DFT results

CoNi [No. 59] was studied in DFT-r2SCAN, where its electronic density of states near the Fermi level (within about 0.4 eV) equals 0.806 states/eV per atom, its DOS spin polarization near EF equals -67.54 % and its maximum local spin moment equals 1.943 Bohr magnetons. Experiment gives CoNi (Fm-3m) an ordered moment of 1.8 μB (for Co, neutron diffraction).